Computed values

At the r2SCAN level, AgRhGeO4 (space group Pnma) shows a density of 6.50 g cm⁻³, a signed distance to the hull of all other phases (positive above) of 90 meV atom⁻¹ and an atomisation energy per atom of 4.46 eV/atom. At the LDA level, AlC2LiN4 (space group #58) shows a density of 2.50 g cm⁻³. According to r2SCAN+rVV10, Ba2Si3Zn (space group #44) has a density of 4.59 g cm⁻³, an atomisation energy per atom of 3.94 eV/atom and a density of states at the Fermi level of 0.31 per eV per atom. According to r2SCAN+rVV10, AlF6LiNa2 (space group #33) has a density of 2.86 g cm⁻³, a signed distance to the hull of all other phases (positive above) of 57 meV atom⁻¹ and an atomisation energy per atom of 4.71 eV/atom.